DFT results

[PBE] triclinic SnGeTeSe (P1): energy relative to the composition-weighted average of SnGeTe2 and SnGeSe2 in their Pm forms = 12.06 meV/atom, frequency of the highest optical mode at Γ in the computed cell = 165.4 1/cm
[PBE] monoclinic Sn2Ge2TeSe3 (Cm): energy relative to the composition-weighted average of SnGeTe2 and SnGeSe2 in their Pm forms = -2.344 meV/atom, frequency of the highest optical mode at Γ in the computed cell = 174.7 1/cm